compound, space group, case, functional, remark, result
ZB InP, -, "interstitial Au, charge +1, defect conc. 1E20 cm-3, w/o free-carrier scattering", PBEsol (partly with r2SCAN force constants) + T-matrix and Boltzmann transport, "the same calculation in r2SCAN missed its lab check on dopants that give free carriers; the defect's scattering is probably a little low; rough, as an atom is too loosely held to be harmonic", phonon thermal conductivity degradation (T = 300 K) 75 %; additional thermal resistivity at 300 K 58 m K/kW
zinc-blende ZnTe, -, "Si replacing Te, charge -2, defect conc. 1E20 cm-3, w/o free-carrier scattering", HSE06 (partly with r2SCAN force constants) + T-matrix and Boltzmann transport, the same calculation in r2SCAN missed its lab check on dopants that give free carriers; the defect's scattering is probably a little low; the change in the bonds probably reaches beyond the atoms calculated, phonon thermal conductivity degradation (T = 300 K) 25 %; additional thermal resistivity at 300 K 18 m K/kW
wurtzite AlN, "P63mc, no. 186", "Ti replacing Al, orientation-averaged, defect charge -1, spin moment 2 μB, concentration 1·10²⁰ cm⁻³, neglecting scattering by free electrons and holes", HSE06 (partly with r2SCAN force constants) + T-matrix and Boltzmann transport, the same calculation in r2SCAN missed its lab check on dopants that give free carriers; the defect's scattering is probably a little low; leaves out scattering by the defect's spin or reorientation, phonon thermal conductivity degradation (T = 300 K) 55 %; additional thermal resistivity at 300 K 3.6 m K/kW
zinc-blende Ge0.5Si0.5, -, "interstitial N, ordered approximant, net defect charge +1 e, 1×10²⁶ defects/m³, e-ph scattering omitted", PBEsol (partly with r2SCAN force constants) + T-matrix and Boltzmann transport, "the same calculation in r2SCAN missed its lab check on dopants that give free carriers; rough, as its electronic state depends on the k-points; the real, disordered material conducts heat much less well; rough, as an atom is too loosely held to be harmonic; the force constants are rough", phonon thermal conductivity degradation (T = 300 K) 68 %; additional thermal resistivity at 300 K 19 m K/kW
4H-SiC, P63mc, "Fe on C's site, 4H polytype, quasi-cubic (k) C site, charge +1, 1 unpaired electron, Fe relaxed off the site, like an interstitial beside a vacancy, no free-carrier scattering, 1e20 defects/cm³, averaged over directions", r2SCAN + T-matrix and Boltzmann transport, this method missed its lab check on dopants that give free carriers; the defect's scattering is probably a little low; leaves out scattering by the defect's spin or reorientation; may not be converged in the phonon mesh, phonon thermal conductivity degradation (T = 300 K) 66 %; additional thermal resistivity at 300 K 4.5 m K/kW
zinc-blende GaAs, -, "interstitial Mn, defect charge +2, spin moment 5 μB, concentration 1·10²⁰ cm⁻³, neglecting scattering by free electrons and holes", r2SCAN + T-matrix and Boltzmann transport, this method missed its lab check on dopants that give free carriers; the defect's scattering is probably a little low; leaves out scattering by the defect's spin or reorientation, phonon thermal conductivity degradation (T = 300 K) 29 %; additional thermal resistivity at 300 K 9.6 m K/kW
alpha-Ga2O3, -, "As replacing O, charge state +5, off-site As (interstitial–vacancy-like), free-carrier scattering neglected, defect concentration 1×10²⁰ cm⁻³, directionally averaged", r2SCAN + T-matrix and Boltzmann transport, "this method missed its lab check on dopants that give free carriers; the defect's scattering is probably a little low; rough, as a distortion around the defect is nearly unstable", phonon thermal conductivity degradation (T = 300 K) 46 %; additional thermal resistivity at 300 K 51 m K/kW
bixbyite In2O3, "Ia-3, no. 206", "Bi replacing In, C2 site of the In sublattice, net charge +2, 1x10^20 defects per cm^3, ignoring scattering by free electrons and holes", HSE06 (partly with r2SCAN force constants) + T-matrix and Boltzmann transport, the same calculation in r2SCAN missed its lab check on dopants that give free carriers; the defect's scattering is probably a little low, phonon thermal conductivity degradation (T = 300 K) 8.5 %; additional thermal resistivity at 300 K 7.3 m K/kW
wurtzite GaN, "P63mc, no. 186", "interstitial Al, charge state +1, free-carrier scattering neglected, defect concentration 1 × 10²⁰ cm⁻³, directionally averaged", HSE06 (partly with r2SCAN force constants) + T-matrix and Boltzmann transport, "the same calculation in r2SCAN missed its lab check on dopants that give free carriers; the defect's scattering is probably a little low; rough, as an atom is too loosely held to be harmonic", phonon thermal conductivity degradation (T = 300 K) 64 %; additional thermal resistivity at 300 K 7.3 m K/kW
beta-Si3N4, "P63/m, no. 176", "Pb replacing Si, neutral defects, 1 × 10²⁰ cm⁻³, directionally averaged", PBEsol (partly with r2SCAN force constants) + T-matrix and Boltzmann transport, the same calculation in r2SCAN missed its lab check; this method makes the pure crystal's conductivity far too high; a defect's relative effect may be much too large, phonon thermal conductivity degradation (T = 300 K) 72 %
hexagonal InN, -, "interstitial Fe, orientation-averaged, defect charge +2, spin moment 4 μB, concentration 1·10²⁰ cm⁻³, neglecting scattering by free electrons and holes", r2SCAN + T-matrix and Boltzmann transport, this method missed its lab check on dopants that give free carriers; the defect's scattering is probably a little low; leaves out scattering by the defect's spin or reorientation, phonon thermal conductivity degradation (T = 300 K) 56 %; additional thermal resistivity at 300 K 11 m K/kW
zinc-blende AlAs, "F-43m, no. 216", "Ta replacing Al, charge +2, defect conc. 1E20 cm-3, w/o free-carrier scattering", PBEsol (partly with r2SCAN force constants) + T-matrix and Boltzmann transport, "the same calculation in r2SCAN missed its lab check on dopants that give free carriers; the defect's scattering is probably a little low; from a small supercell, whose images affect the defect strongly", phonon thermal conductivity degradation (T = 300 K) 70 %; additional thermal resistivity at 300 K 33 m K/kW
BN, F-43m, "interstitial C, charge -1, 1 unpaired electron, no free-carrier scattering, 1e20 defects/cm³", r2SCAN + T-matrix and Boltzmann transport, this method missed its lab check on dopants that give free carriers; the defect's scattering is probably a little low; leaves out scattering by the defect's spin or reorientation, phonon thermal conductivity degradation (T = 300 K) 53 %; additional thermal resistivity at 300 K 1.4 m K/kW
rutile SnO2, -, "As replacing O, charge state +3, off-site As (interstitial–vacancy-like), free-carrier scattering neglected, defect concentration 1×10²⁰ cm⁻³, directionally averaged", r2SCAN + T-matrix and Boltzmann transport, this method missed its lab check on dopants that give free carriers; the defect's scattering is probably a little low, phonon thermal conductivity degradation (T = 300 K) 55 %; additional thermal resistivity at 300 K 26 m K/kW